DFT results

| crystal | space group | system | theory | result |
|---|---|---|---|---|
| tetragonal HfGeO₄ (hafnium germanate) | I4₁/amd | - | HSE | calculated Eg^dir 6.19 eV |
| hexagonal UPt₃ | - | (10-10) facet | r²SCAN | WF 4.9 eV |
| hexagonal BaGdZn₂Ge₂ | P6₃/mmc | (11-28) facet | r²SCAN | specific surface energy 1.0 J/m² |
| NaPF6 | Fm-3m | (110) surface | r2SCAN+rVV10 | specific surface energy 0.3 J/m² |
| tetragonal Ba₂MnO₄ | I4/mmm | - | DFT (HSE06) | HSE06 band gap before the G0W0 quasiparticle correction 1.72 eV |
| orthorhombic Sc₂Pt | Pnma | (001) facet | r²SCAN | WF 3.1 eV |
| perovskite holmium chromite | - | - | r²SCAN | energy lowering from the trial's own spin structure to the most stable one found, whether collinear or non-collinear 0.0 meV per magnetic atom; energy gain of noncollinear order at fixed geometry 0.0 meV per magnetic atom; stabilisation energy of non-collinear magnetic order with respect to the lowest-energy collinear order 0.0 meV per magnetic atom; energy lowering from the most stable planar or collinear to a non-coplanar spin structure 0.0 meV per magnetic atom; energy gain of the most stable spin configuration, collinear or otherwise, over ferromagnetic alignment 32.2 meV per magnetic atom |
| monoclinic Na₆Ti₂O₇ | P2/c | - | HSE | calculated energy gap 5.0 eV |